crystal & space group & theory & remark & formation energy from the elements [eV per atom] \\
\hline
tetragonal Fe2RuIn3 & P4/mmm, No. 123 & HSE06 & doubtful & 0.1 \\
tetragonal TiRuCoP2 & I-4m2, No. 119 & r2SCAN & - & -0.7 \\
cubic TaZrWMo & F-43m, No. 216 & r2SCAN & - & 0.0 \\
L12 AuNi3 & - & LDA & - & 0.1 \\
orthorhombic Zr2TiCo6Sn3 & Immm, No. 71 & rVV10 & doubtful: it includes the strain energy of another functional's geometry & -0.3 \\
tetragonal InLa2Zn3Al4 & P-4m2, No. 115 & MS-B86bl & - & -0.4 \\
monoclinic In2ZrF6 & C2/m, No. 12 & r2SCAN+SOC & - & -3.0 \\
cubic Cs2NaAsBr6 & Fm-3m, No. 225 & HSE06 & - & -1.4 \\
CaMg6In2 & P4/mmm & PET-OMat-S (machine-learned potential) & - & -0.1 \\
tetragonal IrWO4 & I41md, No. 109 & r2SCAN & - & -1.5 \\
tetragonal Cs2CaCl4 & I4/mmm, No. 139 & HSE06 & doubtful: it includes the strain energy of another functional's geometry & -2.3 \\
orthorhombic NbZrTa2N4 & Pmm2, No. 25 & r2SCAN & - & -1.4 \\